compound & space group & method & compression modulus [GPa] \\
\hline
tetragonal Pd21Ge8 & I4_1/a, No. 88 & r2SCAN & 169 \\
tetragonal Cs2HgSnTe4 & I-42m, No. 121 & r2SCAN+rVV10 & 19 \\
rhombohedral YTa3C4 & R-3m, No. 166 & r2SCAN & 274 \\
tetragonal VMo2O6 & P4_2/mnm, No. 136 & r2SCAN+rVV10 & 271 \\